DFT results

r²SCAN+rVV10 predicts that Ag$_{2}$SiSe$_{2}$S (Cmc2$_{1}$) has a formation energy of -0.34 eV per atom.
DFT-r2SCAN gives Y15VO18(O2)7 (Cm) (no spin) a formation energy of -3.17 eV per atom.